At the DFT-PBEsol level, H replacing O in m-HfO2 (3-fold O site, q = -1, relaxed with H off-center) shows a distance from H to Hf (the nearest Hf among the neighbors of H and of its starting site) of 2.03 Å, a distance from H to Hf (the 2nd nearest Hf among the neighbors of H and of its starting site) of 2.11 Å, a distance from H to Hf (the 3rd nearest Hf among the neighbors of H and of its starting site) of 2.12 Å, a distance from H to O (the nearest O among the neighbors of H and of its starting site) of 2.47 Å, a distance from H to O (the 2nd nearest O among the neighbors of H and of its starting site) of 2.48 Å and a distance from H to O (the 3rd nearest O among the neighbors of H and of its starting site) of 2.55 Å.